First-principles data

Calculations on VNiO4 in #74 (-2.4% biaxial strain in the (001) plane) with PBEsol yield a magnetic moment per atom of 0.05 Bohr magnetons per atom.
With MN12-SX, we obtain for C4H5N3O2 in #1 (at 4 GPa) a calculated E_g of 3.11 eV.
Calculations on Co3Ni in #129 with PBEsol yield an atomic volume of 10.4 Å³ per atom.
Calculations on TiO2 in P63/mmc (at 6 GPa) with r²SCANh yield a calculated E_g of 4.93 eV. As measured, TiO2 (tetragonal) at ambient pressure has a band gap of 3.05 eV.
With r2SCAN, we obtain for VTa5C6 in C2/m a D_calc of 13.10 g/cm³, an average nearest-neighbor distance ⟨d_NN⟩ of 2.199 Å, an a of 5.424 Å, a unit cell dimension b of 9.405 Å, a unit-cell edge length c of 5.415 Å and a β (conventional cell) of 109.4 degrees.
Calculations on Ni3AuCu2Sb2 in Amm2 with r2SCAN yield a ΔE_f of 0.05 eV/atom.
With rVV10, we obtain for C52H46O4 in #2 (at 1 GPa) a calculated E_g of 1.76 eV.
With vdW-DF2, we obtain for NiTa4 in #87 a D(E) averaged from about 0.2 eV below to about 0.2 eV above E_F of 1.128 states/eV per atom.